Task: estimate the r2SCAN+rVV10 result for KInO (C2/m).
Answer: In–O nearest-neighbor distance 2.21 angstrom and K–O nearest-neighbor distance 2.72 angstrom

Task: estimate the DFT-r2SCAN result for LaPtGe (I4_1md).
Answer: plasma frequency 3.0 eV, root-mean-square Fermi velocity 0.37 ×10⁶ m/s, electron–phonon coupling-weighted log-average phonon energy ħω_log 9.4 meV, root-mean-square phonon energy ħω_2 weighted by electron–phonon coupling 11 meV, λ⟨(ħω)²⟩ 120 meV² and energy below which phonons contribute 50% of the EPC constant λ 8.9 meV